Simulation summary

Formula	Case	Functional	Remark	Result
near-surface outward diffusion of atomic C in the Al-terminated Al3Ti(110) slab	1.4 C atoms/nm², from its most stable site 2.15 to 5 Å deep to that up to 2.15 Å deep	BEEF-vdW on rescaled rev-vdW-DF2 geometries	not checked against measurements; a whole plane shifted sideways, so it may depend on the slab's size	overall barrier (without zero-point energy) 1.80 eV
inward diffusion of C at the ferromagnetic Co(0001) surface	2.1 C atoms/nm², from its most stable site on the surface to that up to 2.15 Å deep	rev-vdW-DF2	this method missed its lab check	overall barrier (without zero-point energy) 1.14 eV; zero-point correction to the barrier 0 eV; rate prefactor (300 °C) 6.3e+12 s⁻¹